Calculated properties

Within DFT-PBEsol, Pt3Rh (Pm-3m) is found to have a volume of 15 Å3/atom.